| Crystal | Space group | Theory | Real dielectric function ε_1(633 nm) | ε″(633 nm) |
|---|---|---|---|---|
| BiRh3La | Imma | DFT (r2SCAN) | -4.7 | 22 |
| Zn4Cu4Pd | I4/mmm | DFT (r2SCAN) | -14 | 4.7 |
| RuB | Immm | DFT (r2SCAN) | 5.8 | 7.5 |
| AlZr4Ge7 | I-4m2 | DFT (r2SCAN) | 8.0 | 27 |
| IrFe2Nb | P4/mmm | DFT (r2SCAN) | 0.34 | 33 |
| Na2TeCl5 | Cmcm | r2SCAN+rVV10 | 2.0 | 0.16 |
| Pd2O3 | Cmmm | DFT (r2SCAN) | 1.7 | 17 |
| HfRuIrGa | F-43m | DFT (r2SCAN) | 15 | 26 |
| BiLa4Te3 | I4/mmm | r2SCAN+rVV10 | 4.1 | 5.1 |
| Pt9Zr2Hf | P4/mmm | DFT (r2SCAN) | 12 | 38 |
| Fe3Mn | I4/mmm | DFT (r2SCAN) | -9.6 | 30 |
| Au3BaGe | P4/nmm | DFT (r2SCAN) | -2.1 | 16 |
| hexagonal HfB2 | - | DFT (r2SCAN) | 3.2 | 22 |
| GaZnCo2 | I4/mmm | DFT (r2SCAN) | 0.65 | 20 |
| Sc2Zr2N3 | C2/m | DFT (r2SCAN) | -0.88 | 16 |
| Ta3Al | Cmcm | DFT (r2SCAN) | 0.96 | 25 |
| GaY3C3 | Pmma | DFT (r2SCAN) | 3.3 | 10 |
| Zn3Pd2Sc2 | C2/m | DFT (r2SCAN) | -6.3 | 14 |
| AlRhCa | Pnma | DFT (r2SCAN) | -4.9 | 22 |
| Ga3CuRh4 | Pmmm | DFT (r2SCAN) | 0.43 | 21 |
| SnAuEr | P6_3mc | DFT (r2SCAN) | 24 | 28 |
| Ti2CSe | R3m | DFT (r2SCAN) | 3.0 | 15 |
| Sn4MoTi | I4/mcm | DFT (r2SCAN) | 6.7 | 22 |
| CrWTa2 | P4/mmm | DFT (r2SCAN) | 1.5 | 19 |
| CaCu9Sn2 | P4/mbm | DFT (r2SCAN) | -7.3 | 24 |
| RhRuZrHf | F-43m | DFT (r2SCAN) | -0.12 | 14 |
| Ag2AsS3 | Imm2 | DFT (r2SCAN) | 5.3 | 2.5 |
| Ag5AuIn2 | Pbam | DFT (r2SCAN) | -20 | 9.1 |
| AlGaZn2Ca | I-4m2 | DFT (r2SCAN) | 3.3 | 24 |
| PtMg5Y | Cmcm | DFT (r2SCAN) | -15 | 16 |
| Nb3Te2 | P2_1/m | DFT (r2SCAN) | 6.9 | 20 |
| In2Pd7Ba3 | R-3m | DFT (r2SCAN) | 1.5 | 17 |